First-principles data

Calculations on Si3Ge:Bi (P-4m2, [Bi] = 3.8×10²⁰ cm⁻³, 1.04% of Si sites) (ordered alloy, charge-neutral dopants repeated periodically, Si_2Ge_2-coordinated site, cell at the pristine-host r2SCAN lattice, site symmetry mm2 (C2v), spin-orbit omitted) with LAK on r²SCAN geometries (remark: the same calculation in HSE06 missed its lab check; another form is close in energy, and other methods may prefer it; the sampled k-points may miss some valleys) yield a Fermi level above the valence band edge of 1.159 eV, an optical effective mass of the electrons of 0.463 m_e and a unscreened plasma energy of 1.06 eV.
With LAK on r²SCAN geometries, we obtain for ZnSe (space group F-43m) doped with 6.9×10²⁰ cm⁻³ Al occupying 3.12% of the Zn sublattice (neutral dopants on a regular lattice, r2SCAN cell of the dopant-free crystal, SOC off) (remark: the same calculation in HSE06 missed its lab check; the sampled k-points may miss some valleys) a Fermi level above the valence band edge of 3.387 eV, a rise of the absorption edge of 1.188 eV, an optical effective mass of the electrons of 0.406 m_e and a unscreened plasma energy of 1.53 eV.
With LAK on r²SCAN geometries, we obtain for cubic SrTiO3 (Pm-3m) with Nb/(Nb+Ti) = 6.25% (1.0×10²¹ cm⁻³) (neutral dopants on a regular lattice, r2SCAN cell of the dopant-free crystal, SOC off) (remark: the same calculation in HSE06 missed its lab check; forms that distort the whole host were lower) a Fermi level above the valence band edge of 2.741 eV, an optical effective mass of the electrons of 0.748 m_e and a unscreened plasma energy of 1.39 eV.
Calculations on GaAlAs2:Si (P-4m2, [Si] = 6.8×10²⁰ cm⁻³, 6.25% of Al sites) (chemically ordered alloy, periodic neutral impurities, r2SCAN lattice of the undoped host, spin-orbit coupling neglected) with LAK on r²SCAN geometries (remark: the same calculation in HSE06 missed its lab check; the sampled k-points may miss some valleys) yield a Fermi level above the valence band edge of 2.162 eV, a rise of the absorption edge of 0.214 eV, an optical effective mass of the electrons of 0.369 m_e and a unscreened plasma energy of 1.60 eV.
With LAK on r²SCAN geometries, we obtain for rhombohedral InGaZnO4 (R3m) with Ce substituting for 11.1% of the Zn (1.4×10²¹ dopants per cm³) (Ga/Zn layer-ordered crystal, periodic neutral dopants, pristine r2SCAN cell, no SOC) (remark: the same calculation in HSE06 missed its lab check; the Fermi level is uncertain) a Fermi level above the valence band edge of 3.477 eV and a rise of the absorption edge of 1.509 eV.
With LAK on r²SCAN geometries, we obtain for MgZnO2 (Pmc21) with Si replacing 6.25% of the Zn atoms, i.e. 1.3×10²¹ Si atoms per cm³ (chemically ordered alloy, periodic neutral impurities, r2SCAN lattice of the undoped host, spin-orbit coupling neglected) (remark: the same calculation in HSE06 missed its lab check) a Fermi level above the valence band edge of 4.272 eV, a rise of the absorption edge of 1.445 eV, an optical effective mass of the electrons of 0.606 m_e and a unscreened plasma energy of 2.45 eV.
Calculations on CdTe (F-43m) with Al on 1.56% of the Cd sites (2.3×10²⁰ cm⁻³) (periodic array of neutral dopants, at the undoped r2SCAN+rVV10 lattice, no spin-orbit coupling) with r2SCAN (remark: the same calculation in HSE06 missed its lab check) yield a Fermi level above the valence band edge of 1.951 eV, a rise of the absorption edge of 0.815 eV, an optical effective mass of the electrons of 0.278 m_e and a unscreened plasma energy of 1.06 eV.
With HSE06 on r²SCAN geometries, we obtain for MgZnO2 (Pmc21) with Ga on 6.25% of the Zn sites (1.3×10²¹ cm⁻³) (ordered alloy, periodic array of neutral dopants, at the undoped r2SCAN lattice, no spin-orbit coupling) (remark: this method missed its lab check) a Fermi level above the valence band edge of 4.769 eV, a rise of the absorption edge of 0.939 eV, an optical effective mass of the electrons of 0.473 m_e and a unscreened plasma energy of 1.96 eV.
Calculations on InSb (space group F-43m) doped with 9.0×10²⁰ cm⁻³ S occupying 6.25% of the Sb sublattice (periodically repeated neutral impurity, at the pure host's r2SCAN+rVV10 lattice constants, SOC not included) with LAK on r²SCAN geometries (remark: the same calculation in HSE06 missed its lab check; the Fermi level is uncertain; the sampled k-points may miss some valleys) yield a Fermi level above the valence band edge of 1.200 eV and a rise of the absorption edge of 0.925 eV.
With LAK on r²SCAN geometries, we obtain for rhombohedral InGaZnO4 (R3m) with Br substituting for 6.25% of the O (3.1×10²¹ dopants per cm³) (Ga, Zn in separate layers, ordered array of neutral dopants, site adjacent to 1 Ga and 3 Zn atoms, undoped-host r2SCAN cell, site point group 3m, SOC off) (remark: the same calculation in HSE06 missed its lab check; the structure may be peculiar to so small a cell; the Fermi level is uncertain) a Fermi level above the valence band edge of 3.980 eV and a rise of the absorption edge of 2.007 eV.
Calculations on F_O-doped rutile-type GeO2 (P42/mnm) at 3.12% O-site occupancy (2.2×10^21 cm^-3) (neutral dopants on a regular lattice, r2SCAN cell of the dopant-free crystal, SOC off) with LAK on r²SCAN geometries (remark: the same calculation in HSE06 missed its lab check) yield a Fermi level above the valence band edge of 4.289 eV, a rise of the absorption edge of 1.725 eV, an optical effective mass of the electrons of 0.556 m_e and a unscreened plasma energy of 2.36 eV.